α-cristobalite SiO2 (101) with silanol number α_OH = 4.9 nm⁻² (single silanols), surface O atom (bonded to Si, and to Mo of the adsorbate; 0.4 Å below the adsorbate-free surface's top heavy atom) beside the adsorbed product of the step O-Mo(NtBu)2(NMe2)* → O-Mo(NtBu)(NMe2)(NH)* + Me2C=CH2 (earlier: Mo(NtBu)2(NMe2)2 binds at O-H and loses NMe2 as HNMe2), surface coverage 0.61 nm⁻² / r2SCAN+rVV10 (remark: the product may have lower forms) / d(O–Si): 1.60 Å / d(O–Mo_ads): 1.91 Å